Calculated properties

[r2SCAN] fluorite-type Ga2Pt in Fm-3m, (331) face: electron work function = 4.58 eV
[r2SCAN+rVV10] SiAs2Te4 in P42/m: mean atomic volume = 34.2 Å³/atom
[RPBE] antiperovskite ZnNi3N, (100) face: oxygen adsorption energy calculated with the RPBE functional = 0.41 eV, CO adsorption energy (RPBE) = -1.70 eV, O adsorption energy minus CO adsorption energy (RPBE) = 2.10 eV
[r2SCAN] LaO(O2) in P-4m2, (001) surface: surface energy γ = 0.13 J m⁻²
[r2SCAN] UNTe in P4/nmm: crystal density = 9.60 g/cm3, signed distance to the hull of all other phases (positive above) = -54 meV per atom, cohesive energy E_c = 5.62 eV atom⁻¹, density of states at the Fermi level = 0.55 per eV per atom; vs measured: density = 10.24 g/cm³ (PbFCl type, measured directly, not X-ray density, direct density measurement)
[r2SCAN] Re4ScN3 in P-6m2 (remark: the magnetic order is undecided): largest atom-resolved magnetic moment = 0.30 Bohr magnetons, J_s = 0.08 T, absolute spin polarisation at the Fermi level = 6 %, energy advantage of parallel spin alignment over the best alternative arrangement = 1.7 meV per magnetic atom
[r2SCAN] W5Si6 in I4/mmm, (112) face: electron work function = 4.70 eV
[r2SCAN+rVV10] Bi10Pb13Te15 in R3m, (0001) face: surface energy γ = 0.26 J m⁻²
[LDA] AlScO3 in R3c: formation energy from the elements = -3.63 eV atom⁻¹
[r2SCAN] V4Mg2KSi8O24 in C2/m: crystal density = 3.22 g/cm3, signed distance to the hull of all other phases (positive above) = 20 meV per atom, cohesive energy E_c = 6.17 eV atom⁻¹, density of states at the Fermi level = 0.27 per eV per atom
[r2SCAN+U] V2Mg4O9 in Ibam: formation energy from the elements = -2.66 eV atom⁻¹
[r2SCAN] ScZnCuO3 in R3m: theoretical electronic band gap = 1.84 eV
[r2SCAN] W2AlO6 in P42/mnm: formation energy from the elements = -2.48 eV atom⁻¹
[r2SCAN] CaZrP2O8 in I-4m2: net magnetization = 0.00 μB per atom
[HSE06+D3] ZnCu4PtPd4 in R3m: formation energy from the elements = -0.33 eV atom⁻¹
[r2SCAN] BiSb2O6 in C2/c: crystal density = 7.76 g/cm3, signed distance to the hull of all other phases (positive above) = 6 meV per atom, cohesive energy E_c = 4.22 eV atom⁻¹
[RPBE] Sn3Ni5Li in P3m1, (0001) face: oxygen adsorption energy calculated with the RPBE functional = 0.89 eV, CO adsorption energy (RPBE) = -1.16 eV, O adsorption energy minus CO adsorption energy (RPBE) = 2.05 eV
[the study of adsorption in BEEF-vdW (on RPBE's structures)] Fe4Pt5 in I4/mmm, (301) surface: σ_BEEF-vdW(ΔE_ads(O)) = 0.19 eV, BEEF-vdW ensemble spread in ΔE_ads(CO) = 0.17 eV, standard deviation of E_ads(O) − E_ads(CO) over the BEEF-vdW ensemble = 0.26 eV
[r2SCAN] NbTa in P4/nmm, (114) face: electron work function = 3.89 eV
[r2SCAN+rVV10] NbLiSeS in P63mc: shear modulus = 54 GPa, Young modulus = 132 GPa
[r2SCAN] ZnCu2SiS4 in Pc, (010) face: E_vac − E_VBM = 5.25 eV
[r2SCANh] MoAlGa6In8F32 in P2/m: formation energy from the elements = -2.62 eV atom⁻¹
[r2SCAN+U] NiTi(PO4)2 in P21/c: bulk modulus K = 97 GPa
[r2SCAN] TlScO3 in Ibca: formation energy from the elements = -2.27 eV atom⁻¹